Calculated properties

With r2SCAN meta-GGA, we obtain for F occupying the oxygen site in a-InGaZnO4 (charge +1, as a fluoride ion, with F bonded to Zn at 2.03 Å, Zn at 2.11 Å, In at 2.16 Å) (remark: a learned potential made the glass) a highest local vibrational mode frequency of the defect (harmonic, frozen host) of 366 cm^-1 and a Bader effective charge of that F of -0.79 e.